First-principles data

formula; symmetry; functional; log moment slope with log volume; hydrostatic bulk modulus [GPa]
F5 Mn1 Sc1; C2/c; r2SCAN+U; 0.02; 69.5